We ran LC-ωPBE-D3(BJ)/SMD//B3LYP-D4 on the Si–Si bond-breaking reaction of NH4⁺/F⁻ with Si(SiH3)2F-SiH3, a cluster model for silicon, in water (explicit solvation by 3 extra waters, 1 molar etchant in preassociated form, associative channel) (remark: this method missed its lab check; B3LYP-D4 and ωB97M-V disagree, so the saddle may be misplaced) and found that its ΔG‡(25 °C, largest rise from reactants or any earlier minimum) is 94.9 kJ mol⁻¹ and its log10 of the Eyring rate constant per bond (s⁻¹) at 25 °C and 1 M preassociated etchant is -3.8.

We ran DLPNO-CCSD(T)/CBS//B3LYP-D4 plus ωB97M-V/SMD solvation on the aqueous cleavage of the Si-O bond of Si(OSiH3)(OH)2-OSiH3 (a cluster model of SiO2) by acid hydrolysis with H3O⁺ (2 further explicit waters, etchant at 1 mol/L, associative path) (remark: this method missed its lab check; probably too high, as the hydronium must stay beside the bond) and found that its ΔG‡(25 °C, largest rise from reactants or any earlier minimum) is 87.9 kJ mol⁻¹ and its log10 k (Eyring, per bond, k in s⁻¹, 25 °C, 1 M etchant) is -2.6.